vdW-DF-C09 gives the (11-20) surface of CoAgCu2 intermetallic [P-6m2] (7.8 Å slab) (remark: doubtful: it includes the strain energy of another functional's geometry) a surface energy of 1.89 J/m².
optB86b-vdW gives the (0001) surface of Nb2WMo2 intermetallic [R-3m] (4.6 Å slab) (remark: doubtful: it includes the strain energy of another functional's geometry) a surface energy of 3.51 J/m².
PET-OMat-S (machine-learned potential) gives the (110) surface of Mo2Pt3Pd intermetallic [Pmm2] (6.7 Å slab) a surface energy of 1.94 J/m².
DFT-LDA gives the (10-10) surface of 2H-AlN (8.1 Å slab) (remark: doubtful: it includes the strain energy of another functional's geometry) a surface energy of 2.42 J/m².